Task: estimate the HISS+SOC result for an AgZnAsO₄(100) slab (No. 82) (12.4 Å film).
Answer: ionization potential 8.35 eV

Task: estimate the LDA result for the (11-20) surface of CdZn4SeTe4 (R3m) (6.4 Å film).
Answer: ionization potential 5.47 eV

Task: estimate the r2SCAN+rVV10 result for a vacancy-ordered double perovskite rubidium hexachlorozirconate(111) slab (11.7 Å film).
Answer: ionization potential 7.22 eV

Q: What does r²SCAN give for the (11-20) surface of YSeF (P63/mmc) (7.9 Å film)?
A: The ionization potential is 5.76 eV.

Q: What does BEEF-vdW give for an isolated sheet of Hf₂ZrSnS₈ (No. 12) (2 layers)?
A: The ionization potential is 6.89 eV.

Task: estimate the LAK result for a (100) slab of dilithium cyanamide (Li₂CN₂) (No. 139) (5.5 Å film).
Answer: ionization potential 5.04 eV

Task: estimate the optPBE-vdW result for the (100) surface of CdZnO2 (Pna21) (11.8 Å film).
Answer: ionization potential 5.66 eV

Task: estimate the TM result for an ordered In₀.₄Al₀.₆P₀.₂As₀.₈(010) slab (No. 8) (6.1 Å film).
Answer: ionization potential 5.29 eV

Q: What does mTASK give for a (001) slab of gallium monosulfide (GaS) (No. 58) (10.9 Å film)?
A: The ionization potential is 5.55 eV.
As measured, GaS (P63/mmc) has an ionisation energy of 6.5 eV.

Q: What does HSE06 give for the (11-20) surface of InAl3BAs5 (R3m) (3.9 Å film)?
A: The ionization potential is 5.74 eV.

Task: estimate the r2SCAN+rVV10 result for a (100) slab of tripotassium orthovanadate (K₃VO₄) (No. 121) (13.9 Å film).
Answer: ionization potential 5.07 eV

Q: What does HSE06 give for the (010) surface of KCaBrI2 (P21/m) (6.9 Å film)?
A: The ionization potential is 6.61 eV.

Q: What does HSE03 give for the (010) surface of ZrVS4 (Pc) (6.0 Å film)?
A: The ionization potential is 6.85 eV.

Task: estimate the PBEsol result for an AlGeO₃(11-20) slab (No. 162) (7.3 Å film).
Answer: ionization potential 7.31 eV

Task: estimate the LDA result for an ordered In₀.₅Ga₀.₅S₀.₅Se₀.₅(100) slab (No. 31) (3.9 Å film).
Answer: ionization potential 5.62 eV

Task: estimate the TASK result for a Sr₂MgS₃(10-10) slab (No. 164) (3.5 Å film).
Answer: ionization potential 3.54 eV

Task: estimate the HISS result for a scheelite-type lutetium(III) phosphate(001) slab (8.2 Å film).
Answer: ionization potential 9.21 eV

Task: estimate the HSE06 result for a SrAsH(110) slab (No. 11) (6.3 Å film).
Answer: ionization potential 4.12 eV

Task: estimate the LDA result for a RbHgBiBr₆(11-20) slab (No. 149) (11.0 Å film).
Answer: ionization potential 6.68 eV

Task: estimate the LDA result for a HfTi₂SiO₈(100) slab (No. 35) (9.6 Å film).
Answer: ionization potential 7.59 eV

Task: estimate the HSE06 result for a half-Heusler ScNiBi(110) slab (4.4 Å film).
Answer: ionization potential 3.98 eV

Q: What does PBEsol+U+D3(BJ) give for a Li₅CuO₄(100) slab (No. 2) (13.2 Å film)?
A: The ionization potential is 4.46 eV.

Q: What does HSE06 give for an isolated sheet of ordered Hf₀.₂₅Zr₀.₂₅Ti₀.₅Se₂?
A: The ionization potential is 5.78 eV.

Task: estimate the r²SCAN result for the (010) surface of Cd4HgTe5 (Cm) (6.9 Å film).
Answer: ionization potential 5.41 eV